Calculated properties

Fe<sub>4</sub>CoPt<sub>3</sub>(100) slab [I4/mmm, no. 139], 9.4 Å slab / HISS / computed band gap: 0.0 eV
TaNbVW(110) slab [F-43m, no. 216], 9.0 Å slab / HISS+SOC / computed band gap: 0.0 eV
CaY<sub>4</sub>Pt<sub>5</sub>(101) slab [P4/mmm, no. 123], 6.8 Å slab / DFT-HSE06 / computed band gap: 0.0 eV
MgRuIrSn(110) slab [F-43m, no. 216], 4.4 Å slab / PBEsol+DMFT / computed band gap: 0.0 eV